DFT results

Task: estimate the MACE-MPA-0 (machine-learned potential) result for ScGa2AlO6 (space group #146) (-0.5% strain applied along the [11-20] axis).
Answer: strain energy E_s 0.196 meV per atom and stress along the uniaxial loading direction (positive for tension) -1.235 GPa